DFT results

## SrCaTi4O10 in P1, -2% biaxial strain in the (100) plane
DFT (r2SCAN) results
energy relative to the unstrained cell: 7.037 meV/atom
mean in-plane stress, positive in tension: -4.214 GPa

## SnAsS₃ in #12
B3PW91 results
calculated smallest direct gap: 2.505 eV
median energy of the optical transitions: 5.024 eV

## NiSi₂ in #225, (001)-plane biaxial strain: -1.5%
DFT (PBEsol) results
remark: without LO-TO splitting
highest zone-center phonon frequency: 348 cm-1

## Ga₂BN₃ in #44, at p = 10 GPa
WC results
remark: without LO-TO splitting
highest zone-center phonon frequency: 971 cm-1

## beta-PbO in #57, at p = 2 GPa
r2SCAN+rVV10 results
remark: doubtful
hole mass (harmonic mean over directions): 1.907 m_e

## NiCoTi₂Si₂ in #160
SevenNet-0 (machine-learned potential) results
remark: doubtful: it relaxed to a cell whose proportions differ from the given one's by over 8%
volume: 15 Å³/atom

## Ni₄CoRu₃ in #123
OFR2 results
remark: doubtful: it includes the strain energy of another functional's geometry
formation energy: 0.1 eV/atom

## Zr₇HfC₄N in #160
DFT (r2SCAN) results
formation energy: -1.0 eV/atom

## Al₃VZr₂ in #166, in the ferromagnetic phase
hybrid DFT (HSE06) results
density of states within about 0.4 eV of the Fermi level: 0.477 states/eV per atom
spin polarisation near the Fermi level: 3.92 %
largest spin moment on one atom: 1.867 μB

## Pt₆Zr₂B in #225
DFT (r2SCAN) results
remark: doubtful: the cell is unstable against strain in DFT
elastic constant C11: 265.6 GPa
elastic constant C12: 208.3 GPa
elastic constant C44: -289.2 GPa

## Hf₄C₂AsS in #187, -1% strain applied along the [0001] axis
DFT (r2SCAN) results
volume: 15 Å³/atom

## SrCaAs4O8 in Cm
SCAN+rVV10 results
remark: doubtful: it includes the strain energy of another functional's geometry
formation energy: -2.0 eV/atom

## Ag₂MgSiTe₄ in #121
N12 results
hole mass (harmonic mean over directions): 0.233 m_e

## AuRbF₆ in #166
optB88-vdW results
remark: doubtful
mean electron effective mass: 2.91 m_e

## Ni₉YLa₂ in #166
DFT (PBEsol) results
density of states within about 0.4 eV of the Fermi level: 0.964 states/eV per atom

## AlScBr₆ in #225
DFT (PBEsol) results
remark: doubtful
hole mass (harmonic mean over directions): 0.981 m_e